First-principles data

Within r2SCAN, BBaF6In (space group P1) is found to have a m_e* at 23° from the (010) plane normal of 0.75 mₑ, an electron effective mass in a direction tilted 18 degrees from the a axis of 0.84 mₑ and a m_e* at 9° from [1−1−1] of 1.2 mₑ.

Rh7Si6Ti4 (space group Im-3m) was studied in r2SCAN, where its avg. Bader charge (Ti) equals 1.55 e, its avg. Bader charge (Rh) equals -1.12 e and its avg. Bader charge (Si) equals 0.27 e.

Within r²SCAN shifted to the HSE06 gap, CaLu2O4 (space group Cmcm) is found to have a long-wavelength refractive index of 1.94, an ion-clamped dielectric constant of 3.75, a refractive index at 589 nm of 1.97, an optical birefringence (λ → ∞) of 0.067, a Δn(589 nm) of 0.074 and a reciprocal dispersive power of 46.

AlFe2InRh2Ti2 (space group P-4m2) was studied in r2SCAN, where its optical reflectivity R at 450 nm equals 53 %, its optical reflectivity R at 550 nm equals 49 %, its optical reflectivity R at 633 nm equals 49 % and its optical reflectivity R at 650 nm equals 51 %.

Within r2SCAN, CrB-type NbB (space group Cmcm) is found to have an elastic stiffness C11 of 500 GPa, an elastic stiffness C12 of 140 GPa, an elastic stiffness C13 of 168 GPa, an elastic stiffness C22 of 543 GPa, an elastic stiffness C23 of 123 GPa and an elastic stiffness C33 of 552 GPa.

Within r²SCAN+U, MnNpO6Rb (space group P312) is found to have an avg. Bader charge (Rb) of 0.91 e, an avg. Bader charge (Mn) of 1.98 e, an avg. Bader charge (Np) of 2.91 e and an avg. Bader charge (O) of -0.97 e.

CNa2O7SiSn (space group P2_1/m) was studied in HSE06, where its calculated band gap equals 5.24 eV.

Within HSE06, K3S3Si (space group C2/m) is found to have a calculated lowest direct bandgap of 4.23 eV and a calculated SOC-corrected band gap of 4.01 eV.

Within r2SCAN, CaO6Si2Zn clinopyroxene is found to have an elastic stiffness C46 of 5.7 GPa.

Within r2SCAN, barium sulfate (BaSO4) (space group P2_1/c) is found to have an elastic stiffness C44 of 20.9 GPa, an elastic stiffness C55 of 16.7 GPa, an elastic stiffness C66 of 20.8 GPa, an elastic stiffness C15 of -1.5 GPa, an elastic stiffness C25 of -0.6 GPa and an elastic stiffness C35 of -9.8 GPa.

Ca2Mg6Y (space group P6/mmm) was studied in r2SCAN, where its real permittivity ε′ at 633 nm equals -8.8 and its ε_2 at 633 nm equals 9.7.

cobalt(II) bromide (CoBr2) (space group P-3m1) was studied in r²SCAN+U+rVV10, where its rigidity modulus equals 13.4 GPa, its Young's modulus equals 34.3 GPa, its Poisson ratio equals 0.28, its mass density equals 4.90 g/cm^3, its bulk modulus of elasticity equals 21.7 GPa and its A^U equals 2.9. In the lab, CoBr2 (P-3m1) shows a density of 4.849 g/cm³ (C6) and a bulk modulus of 24.9 GPa.

Within r2SCAN, F5GdK2 (space group Pnma) is found to have a n(K 3p) per atom summed over filled states of 6.0, a barycentre of the filled part of the K 3p band referenced to the valence band edge E_v of -9.59 eV, a n(Gd 5d) per atom summed over filled states of 1.0, a barycentre of the filled part of the Gd 5d band referenced to the valence band edge E_v of -2.11 eV, a n(Gd 4f) per atom summed over filled states of 7.1 and a barycentre of the filled part of the Gd 4f band referenced to the valence band edge E_v of -0.67 eV.

Within r2SCAN, FeMoNbTa (space group F-43m) is found to have a maximum integrated spin magnetization within an atomic sphere of 1.62 μB.

Co2IrSc4 (space group R-3m) was studied in r2SCAN, where its mean Bader atomic volume of scandium equals 12.0 Å3, its mean Bader atomic volume of cobalt equals 25.0 Å3 and its mean Bader atomic volume of iridium equals 25.8 Å3.

La6NP2Se3 (space group C2/m) was studied in r²SCAN+rVV10, where its n(La 5d) per atom summed over filled states equals 1.8, its La 5d-band center vs. E_F (occupied states) equals -2.87 eV, its n(La 4f) per atom summed over filled states equals 0.2, its La 4f-band center vs. E_F (occupied states) equals -2.43 eV, its n(P 3p) per atom summed over filled states equals 3.7 and its P 3p-band center vs. E_F (occupied states) equals -2.63 eV.